DFT results

Compound, Symmetry, Functional, Result
C14H8N2O9Ru3, P-1, r2SCAN+rVV10, n(C 2p) per atom summed over filled states 2.4; centre of gravity of the occupied C 2p states with respect to the top of the valence band -5.88 eV; n(O 2p) per atom summed over filled states 4.4; centre of gravity of the occupied O 2p states with respect to the top of the valence band -6.52 eV
Sr₂Pt₄AgIn₃, "P4̄m2, tetragonal", r2SCAN meta-GGA, partial DOS of Sr 4d states at EF per eV and Sr atom 0.36; partial DOS of Pt 5d states at EF per eV and Pt atom 0.22; partial DOS of Ag 4d states at EF per eV and Ag atom 0.057; partial DOS of In 5s states at EF per eV and In atom 0.091; partial DOS of In 5p states at EF per eV and In atom 0.47
BaAgZnF₇, "P2₁/c, monoclinic", r2SCAN meta-GGA, maximum spin moment within an atomic sphere 0.94 Bohr magnetons; energy change from the most favourable altermagnetic order to the most favourable competing order -5.3 meV per magnetic atom
FrTaB2O6, Pmn21, r2SCAN meta-GGA, hole effective mass along the c axis 1.8 m0; hole eff. mass (a direction) 2.8 m0; hole mass along the b-axis 4.7 m0